V_O in a-InGaZnO4, average over 5 sites, each O site surrounded by 1 Ga + 2 Zn by HSE (remark: a learned potential made the glass; not checked against measurements) -> smallest single-jump barrier for the vacancy to move, charge +2 0.95 eV
O vacancy holding one H in amorphous In-Zn oxide (In:Zn = 1:3), averaged across sites by HSE06 (relaxed in HSE06) (remark: a learned potential made the glass; not checked against measurements; only 10 of 21 sites gave a value; in r2SCAN it would probably ionise first at some sites) -> Ea,min of a single metal-to-metal H hop, q = +1 1.39 eV
hydrogen interstitial defect in amorphous In-Ga-Zn oxide of metal composition In:Ga:Zn = 3:2:1, averaged across sites by DD-PBE0 (remark: a learned potential made the glass; not checked against measurements; in r2SCAN it would probably ionise first at some sites) -> Ea,min of a single metal-to-metal H hop, q = -1 0.79 eV
H interstitial in an amorphous In-Ga mixed oxide (In:Ga = 1:5 by moles of metal), averaged across sites by HISS (remark: a learned potential made the glass; not checked against measurements; a larger cell would probably lower r2SCAN's barrier at some sites) -> lowest elementary-step barrier for H leaving a metal to become a hydroxyl, charge -1 1.44 eV
an interstitial H2 molecule in amorphous In-Ga-Zn oxide (In:Ga:Zn = 1:3:6), mean over sites beside voids by r²SCAN (remark: a learned potential made the glass; not checked against measurements) -> lowest one-step dissociation barrier of H2 to M–H and O–H (charge 0) 0.50 eV, lowest single-hop migration barrier of H2 in charge state 0 0.96 eV
interstitial H in amorphous In-Ga-Zn oxide (In:Ga:Zn = 1:2:1), mean over sites by r²SCAN (remark: a learned potential made the glass; not checked against measurements; in r2SCAN it would probably ionise first at some sites) -> Ea,min of a single metal-to-metal H hop, q = -1 0.85 eV
oxygen vacancy in amorphous Ga–Zn–O (Ga:Zn = 1:1), average over 15 sites, each O site surrounded by 2 Ga + 1 Zn by HSE (remark: a learned potential made the glass; not checked against measurements) -> smallest single-jump barrier for the vacancy to move, charge +2 0.79 eV
hydrogen interstitial defect in amorphous In-Ga-Zn oxide of metal composition In:Ga:Zn = 1:4:1, averaged across sites by DD-PBE0 (remark: a learned potential made the glass; not checked against measurements; in r2SCAN it would probably ionise first at some sites; a larger cell would probably lower r2SCAN's barrier at some sites) -> lowest elementary-step barrier for H leaving a metal to become a hydroxyl, charge -1 1.29 eV
two H trapped at one O vacancy in amorphous In–Ga–Zn–O with an In:Ga:Zn cation ratio of 10:1:1, averaged across sites by DD-PBE0 (remark: a learned potential made the glass; not checked against measurements; in r2SCAN it would probably ionise first at some sites) -> Ea,min of a single metal-to-metal H hop, q = 0 0.97 eV
an O vacancy holding two H in amorphous In-Ga oxide (In:Ga = 1:2), mean over sites by r²SCAN (remark: a learned potential made the glass; not checked against measurements) -> Ea,min of a single metal-to-metal H hop, q = 0 0.83 eV
interstitial H in amorphous Ga-Zn oxide (Ga:Zn = 1:2), mean over sites by HSE06 (relaxed in HSE06) (remark: a learned potential made the glass; not checked against measurements; in r2SCAN it would probably ionise first at some sites; a larger cell would probably lower r2SCAN's barrier at some sites) -> lowest elementary-step barrier for H leaving a metal to become a hydroxyl, charge -1 1.33 eV